crystal	case	theory	remark	result
CH3CHI adsorbed on a (111) rhodium surface already carrying 1.9 acetylacetonate groups per square nanometer	1.57 nm² cell, acac: acetylacetonate	rev-vdW-DF2	this method missed its lab check on clean surfaces	ΔE_form with CH4, HI and H2 gases as the energy reference 0.56 eV
near-interface V_O in a Hf0.5Zr0.5O2/SiO2/Si(001) heterostructure	1.3 Å into the amorphous SiO2 from interface 4, the lower (001) face of Si against SiO2, at a site bonded to 2 Si, Fermi level at the VBM of Si, against O2 molecules	r2SCAN	one site in one model; not checked against measurements	formation energy, charge state +2 7.04 eV; formation energy, charge state +1 6.98 eV; formation energy, charge state 0 5.72 eV
SiN(CH3)2(ads) on CoSi2(110) with Co/Si termination	-	rev-vdW-DF2	this method missed its lab check	formation energy with CH4(g), NH3(g), SiH4(g) and H2(g) as reference species 0.37 eV
V_Ga near the SiO2/(1-100)-oriented GaN interface	6.3 Å into the GaN from interface 1, at a site bonded to 4 N, Fermi level at the VBM of GaN, against α-Ga	HSE06	one site in one model; a broken-symmetry spin state; a hybrid's energy for a metal is a doubtful reference; not checked against measurements	formation energy, charge state +1 7.08 eV
HCOO on CH2CHCH2/Mo(321) at a precoverage of 2.7 CH2CHCH2/nm²	1.11 nm² cell	rev-vdW-DF2	this method missed its lab check on clean surfaces	ΔE_form with H2O, CH4 and H2 gases as the energy reference -0.24 eV; coverage-induced change in adsorption energy from the clean surface (positive if weaker) 0.19 eV
Al(hfac)I adsorbed on Al/Cu-terminated η2-CuAl(001) (axes b < c < a)	hfac: hexafluoroacetylacetonate	r2SCAN+rVV10//rev-vdW-DF2	the same calculation in rev-vdW-DF2 missed its lab check	ΔE_form vs. solid Al and gaseous HI, H2O, CH4, HF, H2 4.64 eV
CH2CHCH2 adsorbed on Al/Cu-terminated θ-CuAl2(101)	-	RPBE//rev-vdW-DF2	the same calculation in rev-vdW-DF2 missed its lab check; the surface itself rearranges	E_f (vs. CH4(g), H2(g)) 3.56 eV
CHCCC on (010)-oriented ScSi with a mixed Sc/Si terminating layer (crystal axes chosen so that c < a < b)	-	optB88-vdW//rev-vdW-DF2	the same calculation in rev-vdW-DF2 missed its lab check	E_f (vs. CH4(g), H2(g)) 6.08 eV
CCHCHCHC adsorbed on Al/Ru-terminated RuAl(110)	-	rev-vdW-DF2	this method missed its lab check	E_f (vs. CH4(g), H2(g)) 4.62 eV
Si on C's site near the interface of nitrided SiO2 on 4H-SiC(11-20)	2.1 Å into the 4H-SiC from interface 2, at a site bonded to 4 Si, Fermi level at the VBM of 4H-SiC, against Si and graphite	HSE06	one site in one model; not checked against measurements	formation energy, charge state +2 3.91 eV; formation energy, charge state +1 3.92 eV; formation energy, charge state 0 4.20 eV
SiIN(C(CH3)(NCH(CH3)2))(CH(CH3)2) adsorbed on Ni/Si-terminated NiSi(010) (axes b < a < c)	-	rev-vdW-DF2	this method missed its lab check	E_f vs. CH4(g), NH3(g), SiH4(g), HI(g) and H2(g) 3.28 eV
F_O defect in amorphous InGaZnO4	at an O site originally bonded to In at 2.05 Å, In at 2.06 Å, In at 2.12 Å, Fermi level at the conduction band minimum, against ½F2 and ½O2	DD-PBE0	a learned potential made the glass; not checked against measurements; one site in one model; includes a lasting rearrangement of the glass	formation energy of the defect in the -1 charge state 0.90 eV